DFT results

| Crystal | Symmetry | System | Method | Result |
|---|---|---|---|---|
| Ga₃AlPBi₃ | Cm | - | PBEsol | density of states within about 0.2 eV of the Fermi level 0.091 states/eV per atom |
| Hf₂Ti₂C₃N | R3̄m | under biaxial strain of -1% in the (0001) plane | PBEsol | density of states within about 0.2 eV of the Fermi level 0.147 states/eV per atom; energy relative to the unstrained cell 4.168 meV/atom; mean in-plane stress, positive in tension -6.084 GPa |